Computed values

DFT-r2SCAN predicts that tin at the phosphorus position (site 6 of 7) in Al3In5P7As (R3m) (substitution level 1/28) has an energy of substitution of 1.98 eV.

TM gives Ir substituting for Pt in NbPtSi (Pnma) (1 in 8) (remark: doubtful: it includes the strain energy of another functional's geometry) an energy of substitution of -0.21 eV.

r2SCAN+D4 gives mercury at the zinc position (12-fold site) in Zn6BaSi2 (P4/mmm) (substitution level 1/24) an energy of substitution of 0.07 eV.

DFT-r2SCAN gives lutetium at the titanium position in geikielite (magnesium titanate) (substitution level 1/8) an energy of substitution of 2.68 eV.